r2SCAN0 gives BaZn7Pd8F48 [R-3, #148] a ΔEf of -2.02 eV atom⁻¹. r2SCAN+rVV10 predicts that Ag5AlTe4 [P1, #1] has a ΔEf of -0.14 eV atom⁻¹. HSE06 predicts that HgMoSe2 [P-6m2, #187] has a calculated smallest direct gap of 0.68 eV and a calculated E_gap with SO coupling of 0.63 eV. HSE06 gives La2MgSnO6 [P2_1/c, #14] a calculated smallest direct gap of 6.12 eV. r²SCAN gives Ba6Sr4Ac2Cu3O6N6 [Immm, #71] (remark: the magnetic order is undecided) a largest atomic magnetic moment of 0.13 μ_B, a magnetic polarization J of 0.02 T and an abs(P(EF)) of 83 %. r²SCAN gives the (101) surface of Mg8AlSi7As16 [P-4] a surface energy of 0.79 J/m2. PBEsol predicts that Ta6AlBi [P4/mmm] has a magnetization M of 0.00 μB/atom. r²SCAN predicts that Ca2Y2HfCO2N2 [I4/mmm] has a ΔEf of -2.22 eV atom⁻¹.